Calculated properties

crystal & symmetry & functional & result \\
\hline
tetragonal BaSrZn & I4mm & r²SCAN & plasma frequency 3.21 eV; Fermi velocity v_F (rms) 4.81 ×10⁵ m/s; interconnect figure of merit ρλ 24.2 ×10⁻¹⁶ Ω m²; minimum plasma frequency 2.94 eV; ω_p,max 3.34 eV; electrical resistivity times electron mean free path (ρ·λ) for transport along the best axis 21.6 ×10⁻¹⁶ Ω m² \\
monoclinic Mn₂O₈SnSr₂ & C2/m & r2SCAN+U & shear modulus G 50.5 GPa; elastic modulus (E) 134 GPa; transverse contraction ratio 0.32; crystal density 5.08 g/cc; incompressibility K 124 GPa; universal elastic anisotropy (A_U) 1.6 \\